Computed values

The band of the rock of SiH2 bonded to two Ge (one mode per cell) at the reacting site before the step SiH2* → Si* + H2(g) (bridging the two atoms of one dimer (Ge and Ge)) on Si(001)-2×1 surface with an Ge top layer, H-covered apart from the reacting site (supercell cross-section 2.4 nm²) was studied in PBEsol, where its harmonic frequency equals 370 1/cm.
An O atom (neighbours Ga at 1.96 Å (which has 3 O), Ga at 2.04 Å (5 O), In at 2.16 Å (5 O), Zn at 2.32 Å (5 O), Zn at 2.47 Å (4 O); 2.73 Å from the defect) at an O vacancy holding one H (charge 0; as H on metal; the missing O was bonded to 3 In and 1 Zn; nearest metals Zn at 1.8 Å, In at 2.2 Å, In at 2.4 Å, In at 2.6 Å and Zn at 3.0 Å) in amorphous form of InGaZnO₄ was studied in LAK on r2SCAN geometries (remark: a learned potential made the glass; it may ionize in a larger cell; this form is never the stable one in HSE06), where its s-channel spin population in the atom's projector augmented-wave sphere equals 0.009 electrons and its p contribution to the atom's net spin in its projector augmented-wave (PAW) sphere equals 0.049 electrons.
threefold-coordinated Ge atom bonded to two Ge and one O, close to the GeO₂/Ge(001) interface (0.9 Å into the Ge from interface 1, total charge 0, reaction: Ge-H + NH3 → Ge-NH2 + H2) was studied in r2SCAN + transition-state theory with a kT/h prefactor (remark: one path at one site in one model; the bonds that change differ from those named; an end point may not be fully relaxed; may include a change elsewhere in the stack; more than one step, with one saddle converged; not checked against measurements), where its decadic logarithm of the ZPVE-corrected rate constant of the reverse reaction in s⁻¹ at 125 °C equals -11.2 and its decadic logarithm of the ZPVE-corrected rate constant of the reverse reaction in s⁻¹ at 400 °C equals -1.1.
An O atom (bonded to 1 In and 4 Zn; 2.67 Å from the defect) at an O vacancy holding one H (charge +1; as H on metal; the missing O was bonded to 3 Zn; nearest metals Zn at 1.7 Å, Zn at 1.8 Å, Zn at 2.7 Å, Zn at 2.9 Å and Zn at 3.2 Å) in amorphous In-Zn oxide (In:Zn = 1:2) was studied in r²SCAN (remark: such values missed their lab check; a learned potential made the glass), where its C_Q (e²qQ/h) of ¹⁷O equals -1.59 MHz and its electric field gradient asymmetry parameter equals 0.06.
A free-standing 0.92 nm diameter [001] nanowire of HfSi2 in Cmcm (15 atoms per repeat, as Hf5Si10) was studied in RPBE on rescaled r2SCAN geometries (remark: partly reconstructed from the ideal cut), where its maximum magnetic moment per atomic site equals 0.27 Bohr magnetons, its minimum local magnetic moment (negative if antiparallel to the largest) equals -0.01 Bohr magnetons and its signed sum of atomic magnetic moments in the 15-atom cell equals 0.43 Bohr magnetons.
Within r2SCAN on r2SCAN+rVV10 geometries, a surface O atom (bonded to H and Si, and to Ga of the adsorbate; donating an H bond to N; 0.9 Å below the adsorbate-free surface's top heavy atom) beside intact adsorbed GaMe3 on amorphous Si2N2O with 1.7 NH2, 3.4 OH and 3.4 NH per nm² (coverage 0.85 per nm²) (remark: one small patch, and a learned potential made the glass; the surface is metastable, as it has a lower form) is found to have a net Bader charge of the oxygen atom in the ground state of -1.47 e and a final-state partial charge on O from Bader analysis, including the charge of the core hole of -0.92 e.
As on Si's site next to vanadium (V, which isn't a vacancy) on Si's site in 4H-SiC in P63mc (4H polytype, charge 0, spin 1, on the hexagonal site of Si and the quasi-cubic site of Si, about Cs symmetry, nucleus: C with 2 Si at 1.86 Å, 1 As at 1.89 Å and 1 V at 2.07 Å, 2.07 Å from the atom with the most spin) was studied in DD-PBE0 on HSE06 geometries, where its carbon-13 contact hyperfine coupling equals -14.3 MHz, its b(¹³C) (where A∥ = a + 2b) equals 0.82 MHz and its net spin within the atom's Voronoi cell equals 0.011 electrons.
Within RPBE//rev-vdW-DF2, atomic Ir adsorbed on Al/Ir-terminated IrAl(110) precovered with 15.6 Al per nm² (cell cross-section 1.02 nm^2) (remark: the same calculation in rev-vdW-DF2 missed its lab check on clean surfaces) is found to have a ΔEf (reference: Ir(s)) of -0.13 eV and a weakening of adsorption relative to the clean surface (positive if weaker) of -1.66 eV.